Calculated properties

According to LAK, AlB3P2As2 [Cmm2, no. 35] has a hole mass (harmonic mean over directions) of 0.267 m_e.
At the r2SCAN+SOC level, lithium silver gallium telluride (LiAgGa2Te4) [I-4, no. 82] shows a hole mass (harmonic mean over directions) of 0.250 m_e.